crystal	functional	VBO (CuBS2 − BaSe3) [eV]	CBO (CuBS2 − BaSe3) [eV]
tetragonal CuBS2(103)/tetragonal BaSe3(101) heterointerface	r2SCAN+rVV10 with HSE06 band edges	-0.310	0.569